{"compound": "Rb2TlScCl6", "space_group": "P4/mmm", "method": "PBEsol", "formation energy from the elements [eV atom⁻¹]": -1.72}